Computed values

LDA run on Al-Mo co-doped m-HfO₂ (P21/c), 12.5 cat% Al and 6.25 cat% Mo, σ = 0, single SQS configuration, Hf₂₆Al₄Mo₂O₆₄ (remark: not checked against measurements) finished: energy relative to the polar Pca21 phase = -64.5 meV per formula unit
HSE06 run on C in Fd3̄m, Mg(C)–Al(C) center, most stable configuration of each charge state finished: lowest principal value of the elastic dipole (positive if it expands the crystal) (charge 0) = 19.5 eV, middle principal value of the elastic dipole (positive if it expands the crystal) (charge 0) = 57.6 eV, highest principal value of the elastic dipole (positive if it expands the crystal) (charge 0) = 65.9 eV
r2SCAN run on NiSi₂ in Fm3̄m, O trapped at a vacancy of Ni, O coordination: 2 Si, incl. E_f(V_Ni) vs. elemental Ni, O source: O₂ gas (remark: not checked against measurements) finished: solution energy (without zero-point energy) = 0.39 eV, solution energy (with zero-point energy) = 0.43 eV
r2SCAN ΔSCF run on HfZrO4 in Pc, C on O's site next to Ta on Hf's site, polar orthorhombic phase, Hf and Zr in alternate (001) planes, charge -1, on the O site with 2 Hf at 2.12 to 2.24 Å and 2 Zr at 2.15 to 2.26 Å, atom: Hf with 6 O at 2.12 to 2.27 Å and 1 C at 2.22 Å, 2.2 Å from the defect (remark: such values missed their lab check, which had only other elements; the frozen core may make Hf's shifts 10 to 20% too large) finished: core-level Hf 4f binding-energy shift (relative to the perfect crystal) = -0.68 eV, initial-state part of the Hf 4f shift (relative to the perfect crystal) = -0.46 eV, final-state (screening) part of the Hf 4f shift (relative to the perfect crystal) = -0.22 eV
rev-vdW-DF2//r2SCAN+rVV10 run on initially bare InP(110), after adsorbing 1.4 Br per nm², reaction Br(g) → Br(surface), 1.47 nm² cell (remark: r2SCAN+rVV10 missed its lab check on metals) finished: mean reaction energy (from zero up to this coverage) = -2.58 eV
r2SCAN run on ZrB₂ in P6/mmm, (112̄0) slab, stepped AlB₂-type slab (15.8 Å thick, 5.49 × 7.10 Å lateral cell), one of its two surfaces, B at 1.58 Å depth below the top atom finished: Bader charge = -0.83 e, shortest B-B distance = 1.805 Å
PBEsol ΔSCF on r2SCAN+rVV10 geometries run on clean monoclinic HfO₂(1̄11) surface, C atom (in C6H18N3Sn; bonded to 3 H and N; C-N 1.45 Å) of the adsorbed product of the step Sn(NMe2)4 → Sn(NMe2)3* + NMe2*, areal coverage of 0.76 per square nanometer (remark: its lab check passed, but had no case like this; the product may have lower forms) finished: core-level C 1s binding energy (from the vacuum level of the adsorbate-free surface, calibrated to one measured line) = 290.65 eV
rev-vdW-DF2//r2SCAN+rVV10 run on originally adsorbate-free Ge(100) with buckled dimer rows in p(2×2) order, with 12.5 N nm⁻² added by adsorption, removal of one surface atom as Ge(g), 1.28 nm² surface cell (remark: not checked against measurements; a rebuilt layer, which a real surface needn't reach; an upper bound) finished: removal energy (at the easiest site found, with any ligands taken from the surface) = 4.77 eV